Simulation summary

crystal & system & theory & remark & lower limit of the base-10 logarithm of the rate of uptake on TiN(100) relative to that on Al2O3 at 150 °C & lower limit of the base-10 logarithm of the rate of uptake on TiN(100) relative to that on Al2O3 at 250 °C & lower limit of the base-10 logarithm of the rate of uptake on TiN(100) relative to that on Al2O3 at 350 °C & upper-bound log10 uptake-rate ratio TiN(100)/Al2O3 at 150 °C & upper-bound log10 uptake-rate ratio TiN(100)/Al2O3 at 250 °C & upper-bound log10 uptake-rate ratio TiN(100)/Al2O3 at 350 °C \\
\hline
bare TiN(100) versus amorphous Al2O3 with 7.2 OH per nm² & initial uptake of bis(ethylbenzene)molybdenum after the inhibitor 3-hexyne (100 Pa; a layer with a one-molecule gap in each cell wherever it stays), at 10 Pa precursor & transition-state theory on optB88-vdW//r²SCAN+rVV10 (no better than guessing on published processes) & r2SCAN+rVV10 missed its lab check on sticking probabilities; first steps on ideal surfaces, not a film's selectivity; one patch of a glass that a learned potential made; the limits are for a further step that takes 1 s or no time; the slab has a lower form; this approach missed its lab check on selectivity; uptake on Al2O3 may be too low; uptake on TiN(100) is rough & -8.6 & -1.4 & -1.1 & -1.5 & 1.3 & 3.5 \\